Computed values

r2SCAN gives YPtZn (P$\bar{6}$2m) a volume of 19 Å^3/atom.
r2SCAN predicts that ScCoC2 (P4/nmm) has a N(E$_F$) of 0.11 per eV per atom.
r²SCAN shifted to the HSE06 gap predicts that Hf$_3$TiO$_8$ (P$\bar{1}$) has a direct absorption edge (α = 1 μm⁻¹) of 4.69 eV, a computed E$_{onset}$ − E$_g$ of 0.10 eV, a direct absorption edge (α = 10 μm⁻¹) of 4.98 eV, a direct contribution to the absorption coefficient at 589 nm of 0.00 per μm and a theoretical maximum power conversion efficiency of a 0.5 μm thick solar cell from direct absorption of 0.0 %.
r2SCAN gives RhGe (P21/c) an average Bader volume of Rh of 16.1 Å3 and an average Bader volume of Ge of 13.1 Å3.
r²SCAN+rVV10 gives C$_{16}$H$_{12}$FNO$_2$S (P$\bar{1}$) a V$_{zz}$ at the N nucleus of -8.11 ×10²¹ V/m², a η of the EFG at N of 0.10, an absolute value of eQV_zz/h at the nitrogen nucleus of 4.01 MHz, a position of the highest-frequency peak in the nitrogen NQR spectrum of 3.11 MHz, a V$_{zz}$ at the S nucleus of 11.5 ×10²¹ V/m² and a η of the EFG at S of 0.03.
r²SCAN+U predicts that Bi$_6$PuO$_{12}$ (P$\bar{1}$) has a Pu magnetic moment of 1.89 μB.
r²SCAN+rVV10 predicts that K$_2$NiTe$_2$ (Immm) has an electron effective mass of 0.58 m_0.
r2SCAN predicts that SrNi$_2$GeN (Cmcm) has a V$_{zz}$ at the N nucleus of -1.16 ×10²¹ V/m², a η of the EFG at N of 0.34, an absolute value of eQV_zz/h at the nitrogen nucleus of 0.571 MHz and a position of the highest-frequency peak in the nitrogen NQR spectrum of 0.476 MHz.
r2SCAN gives Nb$_3$Rh$_4$In (Pmma) a bare plasma frequency ω$_{pl}$ of 2.87 eV, a √⟨v_F²⟩ of 2.70 ×10⁵ m/s, a λ × ρ$_0$ of 17.4 ×10⁻¹⁶ Ω m², a lowest Drude plasma frequency of 2.52 eV, a maximum plasma frequency of 3.04 eV and a ρλ product along the best axis of 15.3 ×10⁻¹⁶ Ω m².
r²SCAN+U predicts that LiMnGeO$_4$ (Imma) has an electron occupation of the 2p subshell per oxygen atom of 5.1 and a barycentre of the filled part of the O 2p band referenced to the valence band edge E$_v$ of -3.92 eV.
r2SCAN predicts that Ba$_{12}$Ag$_5$In (Immm) has a saturation magnetisation μ_0M_s of 0.007 T and a spin polarization at E$_F$ of -11 %.
r2SCAN gives Fe$_3$Co$_4$Ge (P4/mmm) a resistivity–mean free path product along the worst axis of 14.0 ×10⁻¹⁶ Ω m² and a degree of spin polarization of the current of 89 %.
r²SCAN+rVV10 predicts that Cs$_3$AlS$_3$ (P2$_1$/c) has a ΔE$_{hull}$ of 0.0 meV atom⁻¹, an energy of cohesion of 3.71 eV/atom and a mass per unit volume of 3.72 g/cm^3.
r2SCAN gives MgZrSb (I4/mmm) a V$_{zz}$ at the Mg nucleus of -1.42 ×10²¹ V/m², a η of the EFG at Mg of 0.00, an absolute value of eQV_zz/h at the magnesium nucleus of 6.84 MHz, a position of the highest-frequency peak in the magnesium NQR spectrum of 2.05 MHz, a V$_{zz}$ at the Zr nucleus of -4.85 ×10²¹ V/m² and a η of the EFG at Zr of 0.96.
r2SCAN predicts that ZrCo$_4$Sn (F$\bar{4}$3m) has an average Bader volume of Zr of 13.3 Å3, an average Bader volume of Co of 12.8 Å3 and an average Bader volume of Sn of 18.9 Å3.
r2SCAN predicts that SrNb$_8$O$_{14}$ (Pbam) has an average Sr Bader charge of 1.69 e, an average Nb Bader charge of 2.01 e and an average O Bader charge of -1.27 e.